DFT results

compound  space group  case  experimental value  theory  remark  result
M'-YTaO₄  P2/c, #13  -  -  PBEsol  doubtful: the result may have an error that comes from the set-up or the analysis  mean electron effective mass 1.71 electron masses
Pb2SnS2Se  Imm2  -1% uniaxial strain along [100]  -  LDA  -  energy relative to the unstrained cell 0.557 meV/atom; uniaxial stress, positive in tension -0.713 GPa
macedonite (PbTiO₃)  -  biaxially strained by -1.5% in the (001) plane  unstrained PbTiO3 (tetragonal, P4mm): highest zone-centre phonon = 794 cm⁻¹ (single crystal, A1(LO3) mode, Raman)  PBEsol  without LO-TO splitting  highest zone-center phonon frequency 706 cm⁻¹
In₂GaAlN₄  Pm, #6  under uniaxial strain of -1% in the [001] direction  -  PBE  -  calculated band gap 0.70 eV
B2NP  P-6m2  -  -  rev-vdW-DF2  -  bulk modulus 93 GPa
MoSSe  -  sheet, +2.4% uniaxial strain along a shortest lattice vector  -  PET-OMAD-S (machine-learned potential)  -  lowest optical phonon at the zone centre (negative if imaginary) 200.4 cm⁻¹
MgZn₂O₃  P3m1, #156  -  -  r2SCAN  -  elastic constant C33 237.0 GPa; elastic constant C44 37.88 GPa
LiNiMnO₄  Imma, #74  -  -  PBE+U  -  largest spin moment on one atom 3.130 μB
NiAs-type TiS  -  -  -  PBE  -  density of states within about 0.2 eV of the Fermi level 0.626 states/eV per atom; mean Fermi velocity 2.655 10⁵ m/s
Ta₅MoN₆  P6̄m2, #187  biaxially strained by -1.2% in the (0001) plane  -  vdW-DF-C09  -  volume 10.4 Å³ per atom
SrPbBr₄  P4/nmm, #129  pressurized to 2 GPa  -  HSE06  -  calculated smallest direct gap 3.591 eV
In₂Ga₂As₃F₃  R3, #146  -  -  PET-MAD-S 1.6 (machine-learned potential)  -  elastic constant C11 84.14 GPa; elastic constant C12 40.62 GPa; elastic constant C13 18.46 GPa; elastic constant C33 35.76 GPa; elastic constant C44 -7.92 GPa